{"compound": "Ru at the Σ3 (112)[1-10] symmetric tilt grain boundary in fcc Rh", "system": "substituting on the most open Rh site, one solute atom per 0.71 nm²", "method": "r²SCAN", "remark": "this method missed its lab check", "segregation energy ΔE_seg from a bulk Rh substitutional site (negative if bound) [eV]": 0.14}